Simulation summary

an N dangling bond (backed by two Si and one Al) near the interface of Si3N4 on the polar faces of Al0.25Ga0.75N, 1.2 Å into the amorphous Si3N4 from interface 1, the metal face, (0001), of Al0.25Ga0.75N against Si3N4, total charge 0, reaction: N• + H2 → N-H + H by RPBE (remark: one path at one site in one model; the released atom ends up bonded, not free; an end point may not be fully relaxed; not checked against measurements) -> E$_{TS}$ − E$_{FS}$ 0.48 eV
slab of Si(111) whose top-layer atoms are each capped with one H, etch step (*Si)Si(OH)3 + H2O(g) + NH3(g) → *SiH + NH3(g) + Si(OH)4(g) (H2O breaking the last Si-Si back bond, with NH3 as the proton's relay; once the site has reacted with 2 H2O), A$_{cell}$ = 1.15 nm² by r2SCAN+rVV10 (remark: this method missed its lab check on barriers; a higher saddle may lie on the way; may include the relief of strain in an etched pit) -> E(TS) − E(adsorbed products) 1.77 eV
O-vacancy defect near the interface of an amorphous HfO$_{2}$ film on amorphous InGaZnO$_{4}$, 0.1 Å into the amorphous InGaZnO4 from interface 2, total charge +1, reaction: H in the O vacancy → the vacancy + H on a nearby anion by HSE06 hybrid DFT (remark: one path at one site in one model; the products have a lower arrangement; not checked against measurements) -> E$_{TS}$ − E$_{FS}$ 0.40 eV, energy of reaction (final minus initial state) 0.88 eV
O-vacancy defect near the interface of an amorphous SiO$_{2}$ film on amorphous InGaZnO$_{4}$, 2.2 Å into the amorphous InGaZnO4 from interface 2, total charge 0, reaction: the O vacancy + H2 → 2 H on its cations by HSE06 hybrid DFT (remark: one path at one site in one model; the products have a lower arrangement; not checked against measurements) -> E$_{TS}$ − E$_{FS}$ 1.27 eV, energy of reaction (final minus initial state) -0.36 eV
near-interface regular oxygen atom, a-Al$_{2}$O$_{3}$ on a-InGaZnO$_{4}$, 3.1 Å into the amorphous Al2O3 from interface 2, total charge +1, reaction: O-H → H on another O, sought towards the channel's middle by r2SCAN meta-GGA (remark: one path at one site in one model; may include a change elsewhere in the stack; an end point may not be fully relaxed; the products have a lower arrangement; not checked against measurements) -> E$_{TS}$ − E$_{FS}$ 0.28 eV, energy of reaction (final minus initial state) -0.19 eV
LaF3(0001), ligand transfer F* + Si(CH3)4 → CH3* + SiF(CH3)3, which hands CH3 to a top La atom (originally bonded to 9 F), 1.33 nm² cell by ωB97M-V//r2SCAN+rVV10 (remark: r2SCAN+rVV10 missed its lab check on barriers; other bonds change too) -> reverse reaction barrier with the products still adsorbed 0.28 eV
Si$_{0.5}$Ge$_{0.5}$(100)(2×1) with two Cl per dimer (one on each atom), etch step (*Ge)SiCl3 → *GeCl + SiCl2(g) (SiCl2 leaving; once the site has reacted with 2 HCl), at the Si initially coordinated to three Cl (2.03, 2.03, 2.04 Å) and one Ge (2.43 Å), cleavage of its 2.03 and 2.43 Å bonds, 1.22 nm² surface cell by HSE06-D3(BJ)//r2SCAN+rVV10 with a ωB97M-V cluster correction (remark: r2SCAN+rVV10 missed its lab check on barriers; includes the strain of a crowded layer; may include the relief of strain in an etched pit; one random arrangement of the alloy) -> E(TS) − E(adsorbed products) 0.73 eV
O-vacancy defect near the interface of an amorphous ZrO$_{2}$ film on amorphous Al$_{2}$O$_{3}$, 0.1 Å into the amorphous Al2O3 from interface 1, total charge +1, reaction: H in the O vacancy → the vacancy + H on a nearby anion by r2SCAN meta-GGA (remark: one path at one site in one model; an end point may not be fully relaxed; not checked against measurements) -> E$_{TS}$ − E$_{FS}$ 0.60 eV
O vacancy near the SiO$_{2}$/Si$_{0.5}$Ge$_{0.5}$(001) interface, Si$_{0.5}$Ge$_{0.5}$ coherently strained to Si, 0.9 Å into the Si0.5Ge0.5 from interface 1, total charge 0, reaction: Si-Si + H2 → Si-H + H-Si by HSE06 hybrid DFT (remark: one path at one site in one model; not checked against measurements) -> E$_{TS}$ − E$_{FS}$ 2.08 eV
SiO$_{2}$/Si(001) (model 2), Si dangling bond (backed by three Si, a centre of the Pb family) near the interface, 1.2 Å into the Si from interface 2, total charge 0, reaction: Si-H + H′2 → Si-H′ + HH′ by HSE06 hybrid DFT (remark: one path at one site in one model; this method missed its lab check) -> E$_{TS}$ − E$_{FS}$ 2.51 eV
Ru(0001) with 1.0 O per nm² on its terrace, etch step *RuO3 + *O → RuO4(g) (the Ru is an adatom, and takes O from the terrace), 1.01 nm² cell by RPBE//r2SCAN+rVV10 (remark: not checked against measurements; a higher saddle may lie on the way; a structure isn't fully relaxed; its electronic state is in doubt; the saddle may be that of another motion) -> backward barrier from an intermediate -0.07 eV
a Ga dangling bond (backed by two As and one O) near the interface of Al2O3 on Ga-terminated GaAs(001), 0.8 Å into the GaAs from interface 1, the upper cation-terminated (001) face of GaAs against Al2O3, total charge -1, reaction: Ga-H + H in a bond of the channel → bare Ga + H2 by HISS (remark: one path at one site in one model; the H2 is bound to the site; an end point may not be fully relaxed; not checked against measurements) -> E$_{TS}$ − E$_{FS}$ 0.13 eV
amorphous SiO2 with 4.1 OH per nm², etch step (*O)SiF3 + HCOOH(g) → *OH + SiF3(OCHO)(g) (HCOOH breaking the last Si-O back bond; once the site has reacted with 2 HF), at the Si that starts bonded to F at 1.56, F at 1.57, F at 1.57 and O at 1.60 Å, whose 1.60 Å bond breaks, 1.45 nm² cell by HSE06-D3(BJ)//r2SCAN+rVV10 (remark: r2SCAN+rVV10 missed its lab check on barriers; a higher saddle may lie on the way; one patch of a glass that a learned potential made; one site of one small amorphous model; the saddle covers only a later part of the step; the saddle covers only part of the step; the surface is metastable, as it has a lower form) -> E(TS) − E(adsorbed products) 0.13 eV
a regular C-C bond near the interface of SiO2 on the polar faces of 4H-SiC (model 4), 1.1 Å into the 4H-SiC from interface 1, the Si face, (0001), of 4H-SiC against SiO2, total charge 0, reaction: C-C + HCl → C-Cl + H-C by RPBE (remark: one path at one site in one model; the end is hardly a minimum; not checked against measurements) -> E$_{TS}$ − E$_{FS}$ 0.00 eV, energy of reaction (final minus initial state) 4.36 eV
β-Si3N4(0001) with 6.0 NH2 and 6.0 NH per nm², etch step (*N)2(*NH)Si(NH2) + HI(g) → (*N)2(*NH)SiI + NH3(g) (HI replacing NH2), 1.50 nm² cell by ωB97M-V//r2SCAN+rVV10 with a CCSD(T) cluster correction (remark: r2SCAN+rVV10 missed its lab check on barriers; a higher saddle may lie on the way; the saddle covers only a later part of the step; the saddle covers only part of the step; the saddle may be that of another motion) -> reverse reaction barrier with the products still adsorbed 1.53 eV
O-vacancy defect near the interface of an amorphous Al$_{2}$O$_{3}$ film on amorphous In$_{3}$GaZn$_{2}$O$_{8}$, 2.2 Å into the amorphous Al2O3 from interface 1, total charge 0, reaction: the O vacancy + H2 → 2 H on its cations by HISS (remark: one path at one site in one model; may include a change elsewhere in the stack; not checked against measurements) -> E$_{TS}$ − E$_{FS}$ 0.44 eV
an O vacancy near the interface of amorphous Al2O3 on amorphous InGa3Zn2O8, 1.3 Å into the amorphous Al2O3 from interface 2, total charge +2, reaction: H in the O vacancy + H on a nearby anion → the vacancy + H2 by HSE06 hybrid DFT (remark: one path at one site in one model; not checked against measurements) -> E$_{TS}$ − E$_{FS}$ 0.43 eV
O-vacancy defect near the interface of an amorphous HfO$_{2}$ film on amorphous Al$_{2}$O$_{3}$, 0.9 Å into the amorphous Al2O3 from interface 1, total charge +1, reaction: H in the O vacancy → the vacancy + H on a nearby anion by HISS (remark: one path at one site in one model; the products have a lower arrangement; not checked against measurements) -> E$_{TS}$ − E$_{FS}$ 0.21 eV, energy of reaction (final minus initial state) 3.14 eV
threefold-coordinated Si with back bonds to one Ge, one O and one Si near the interface of HfO$_{2}$/SiO$_{2}$ on Si-strained Si$_{0.75}$Ge$_{0.25}$(001), 0.6 Å into the Si0.75Ge0.25 from interface 1, the upper (001) face of Si0.75Ge0.25 against SiO2, total charge 0, reaction: Si-H + NH3 → Si-NH2 + H2 by HISS (remark: one path at one site in one model; an end point may not be fully relaxed; more than one step, with one saddle converged; the path dips below its end; the products have a lower arrangement; not checked against measurements) -> E$_{TS}$ − E$_{FS}$ 1.17 eV
Si4O5N2 on Si(001), Si dangling bond (backed by three Si, a centre of the Pb family) near the interface, 0.9 Å into the Si from interface 1, total charge +1, reaction: Si-H → bare Si + H in a nearby bond by HISS (remark: one path at one site in one model; the products have a lower arrangement; the same calculation in HSE06 missed its lab check) -> E$_{TS}$ − E$_{FS}$ 0.54 eV
hydroxylated monoclinic-phase HfO$_{2}$ (-111), OH site density 2.3 per nm² terminal plus 2.3 per nm² bridging, reaction O-H* + SiMe2(NMe2)2 → O-SiMe2(NMe2)* + HNMe2 (first ligand exchange), in-plane supercell area 1.31 nm² by r2SCAN+rVV10 (remark: this method missed its lab check on barriers; a higher saddle may lie on the way; a lower path may exist; other bonds change too; the barrier may be largely the molecule's release from another site) -> reverse activation barrier measured from the adsorbed final state 1.29 eV
•Ge≡Si3 dangling-bond center close to the SiO$_{2}$/relaxed Si$_{0.75}$Ge$_{0.25}$(001) interface, 0.5 Å into the Si0.75Ge0.25 from interface 2, total charge 0, reaction: Ge• + H2 → Ge-H + H by r2SCAN meta-GGA (remark: one path at one site in one model; the end was held apart, and is no minimum; a doubtful saddle; no saddle lies above both ends; the same calculation in HSE06 missed its lab check) -> E$_{TS}$ − E$_{FS}$ 0.00 eV
GaN(0001), with three F for every four top Ga atoms, etch step *GaF2 + *N + HF(g) + HF(g) → *GaF2-F + *N-H + HF(g) (HF splitting its H-F bond over GaF2 and N, with a second HF as the proton's relay), 1.05 nm² cell by RPBE//r2SCAN+rVV10 (remark: not checked against measurements; a barrierless path may exist; a higher saddle may lie on the way; other bonds change too; the polar slab has an unscreened field; the product isn't quite the equation's; the saddle covers only a later part of the step; the saddle covers only part of the step) -> reverse reaction barrier with the products still adsorbed 0.98 eV
bare rutile SnO2(110), ligand transfer O* + CCl4 → O-CCl3* + Cl*, which hands Cl to a top Sn atom (originally bonded to 5 O), 1.29 nm² cell by HSE06-D3(BJ)//r2SCAN+rVV10 (remark: not checked against measurements; other bonds change too; sensitive to the slab's thickness; the saddle covers only part of the step; the saddle may be that of another motion) -> E$_{b}$,rev 3.39 eV
an O vacancy near the interface of GeO2 on Ge(001), 0.6 Å into the amorphous GeO2 from interface 1, total charge 0, reaction: Ge-Ge + H2O → Ge-OH + H-Ge by r2SCAN+rVV10 (remark: one path at one site in one model; an end point may not be fully relaxed; may include a change elsewhere in the stack; not checked against measurements) -> E$_{TS}$ − E$_{FS}$ 0.97 eV
Cu(111) with 1.1 H per nm² on its terrace, etch step *Cu + *H → CuH(g) (the Cu is an adatom, and takes H from the terrace), 0.88 nm² cell by RPBE//r2SCAN+rVV10 (remark: not checked against measurements; a higher saddle may lie on the way; the product is barely a minimum) -> reverse reaction barrier with the products still adsorbed 0.00 eV
chlorinated rutile TiO$_{2}$(110) surface with 2.6 terminal and 2.6 bridging Cl atoms per nm², etch step *TiCl + HCl(g) → *TiCl-Cl + H (on 1 O) (HCl splitting its H-Cl bond), 1.15 nm² slab cell by r2SCAN+rVV10 (remark: not checked against measurements; a higher saddle may lie on the way; includes the strain of a crowded layer; other bonds change too; sensitive to the slab's thickness; the product isn't quite the equation's; the saddle covers only a later part of the step; the saddle covers only part of the step) -> E$_{b}$,rev 0.49 eV
Nb(110) with 3.3 Cl per nm² on its terrace, etch step *NbO + *Cl → NbOCl(g) (the Nb is an adatom, and takes Cl from the terrace), 1.23 nm² cell by rev-vdW-DF2//r2SCAN+rVV10 (remark: not checked against measurements) -> reverse reaction barrier with the products still adsorbed 0.23 eV
clean Si$_{0.75}$Ge$_{0.25}$(001)-(2×1) at the in-plane lattice constant of Si (−1.0% strain), reaction GeH4(g) → GeH3* + H* (dissociative adsorption; GeH3 goes to the Ge atom and H to the Si atom) at the two atoms of one dimer (bare Si and bare Ge), in-plane supercell area 2.36 nm² by rev-vdW-DF2//r2SCAN+rVV10 (remark: r2SCAN+rVV10 missed its lab check on barriers; one random arrangement of the alloy; other bonds change too; the product isn't quite the equation's) -> energy barrier of the reverse step 1.77 eV
O-vacancy defect near the interface of an amorphous ZrO$_{2}$ film on amorphous SiO$_{2}$, 1.2 Å into the amorphous ZrO2 from interface 1, total charge +1, reaction: H in the O vacancy → the vacancy + H on a nearby anion by r2SCAN meta-GGA (remark: one path at one site in one model; an end point may not be fully relaxed; may include a change elsewhere in the stack; more than one step, with one saddle converged; the products have a lower arrangement; not checked against measurements) -> E$_{TS}$ − E$_{FS}$ 0.12 eV
normally bonded O atom near the interface of amorphous Al$_{2}$O$_{3}$ on bixbyite In$_{2}$O$_{3}$(001), 5.1 Å into the amorphous Al2O3 from interface 2, total charge +1, reaction: O-H → H on another O, sought towards the channel's middle by HSE06 hybrid DFT (remark: one path at one site in one model; not checked against measurements) -> E$_{TS}$ − E$_{FS}$ 0.37 eV
(110) face of molybdenum with 0.5 monolayer of atomic oxygen in a (2×1) superstructure on threefold-coordinated hollow sites, reaction WF6 → WF5* + F* (dissociative adsorption), in-plane supercell area 1.12 nm² by RPBE//r2SCAN+rVV10 (remark: r2SCAN+rVV10 missed its lab check on barriers; a structure isn't fully relaxed; other bonds change too) -> energy barrier of the reverse step 0.57 eV